| Crystal | Space group | Theory | Result |
|---|---|---|---|
| Pt3AlSi5 | C2/c | DFT-r2SCAN | n(Pt 5d) per atom summed over filled states 8.9; band center ε_5d − E_F of occupied Pt states -5.52 eV; n(Al 3p) per atom summed over filled states 2.1; band center ε_3p − E_F of occupied Al states -5.25 eV; n(Si 3p) per atom summed over filled states 2.7; band center ε_3p − E_F of occupied Si states -4.89 eV |
| Y3Pd5Cu2 | P4/mbm | DFT-r2SCAN | n(Y 4d) per atom summed over filled states 1.9; band center ε_4d − E_F of occupied Y states -2.59 eV; n(Pd 4d) per atom summed over filled states 9.3; band center ε_4d − E_F of occupied Pd states -3.20 eV; n(Cu 3d) per atom summed over filled states 9.7; band center ε_3d − E_F of occupied Cu states -3.04 eV |
| Sr7CaMn5Ti3O24 | Cm | r2SCAN+U | n(Mn 3d) per atom summed over filled states 4.8; DOS-weighted average of E − E_VBM over occupied Mn 3d states -4.32 eV; n(Ti 3d) per atom summed over filled states 2.0; DOS-weighted average of E − E_VBM over occupied Ti 3d states -3.50 eV; n(O 2p) per atom summed over filled states 5.1; DOS-weighted average of E − E_VBM over occupied O 2p states -2.44 eV |
| Sr2RhPd3In4 | P-4m2 | DFT-r2SCAN | n(Rh 4d) per atom summed over filled states 8.6; band center ε_4d − E_F of occupied Rh states -2.00 eV; n(Pd 4d) per atom summed over filled states 9.4; band center ε_4d − E_F of occupied Pd states -3.14 eV; n(In 5s) per atom summed over filled states 1.3; band center ε_5s − E_F of occupied In states -5.72 eV |
| CaAu2Zn5 | Immm | DFT-r2SCAN | n(Au 5d) per atom summed over filled states 9.8; band center ε_5d − E_F of occupied Au states -5.05 eV; n(Zn 3d) per atom summed over filled states 10; band center ε_3d − E_F of occupied Zn states -7.52 eV |
| K2LiMnP2 | Ibam | DFT-r2SCAN | n(K 3p) per atom summed over filled states 6.0; band center ε_3p − E_F of occupied K states -15.09 eV; n(Mn 3d) per atom summed over filled states 5.5; band center ε_3d − E_F of occupied Mn states -3.30 eV; n(P 3p) per atom summed over filled states 4.5; band center ε_3p − E_F of occupied P states -2.32 eV |
| Ca2AlRuO6 | P4/mmm | DFT-r2SCAN | n(Al 3p) per atom summed over filled states 0.7; DOS-weighted average of E − E_VBM over occupied Al 3p states -4.50 eV; n(Ru 4d) per atom summed over filled states 5.6; DOS-weighted average of E − E_VBM over occupied Ru 4d states -4.73 eV; n(O 2p) per atom summed over filled states 5.1; DOS-weighted average of E − E_VBM over occupied O 2p states -3.10 eV |
| Hf2GaGe | P21/m | DFT-r2SCAN | n(Ge 4s) per atom summed over filled states 1.2; band center ε_4s − E_F of occupied Ge states -9.55 eV; n(Ge 4p) per atom summed over filled states 2.9; band center ε_4p − E_F of occupied Ge states -3.67 eV |